When NaMnFeAs<sub>2</sub> in Cmme is calculated with DFT (r2SCAN) (remark: doubtful: it includes the strain energy of another functional's geometry), the enthalpy of formation is -0.27 eV/atom.